| formula | case | theory | remark | maximum restoring force on the departing fragment [eV/Å] | rise of the departing fragment at the peak restoring force [Å] |
|---|---|---|---|---|---|
| rearranged form of amorphous HfO2 with F, then modified (O replaced by 2 F: 1.7 per nm²) | recoil ejection of HfF from the surface, simulated at 0 K in a 1.19 nm² cell, one trajectory: HfF (5 Hf-O and 2 Hf-F bonds to the surface, Hf 3.35 Å below the highest atom) kicked as a whole along the outward normal with 18.64 eV, the departing fragment being the kicked atoms plus any ligands held on them, less any that have broken away | r2SCAN molecular dynamics | may be off, as the trajectory didn't conserve energy well; a learned potential made the glass | 6.72 | 0.93 |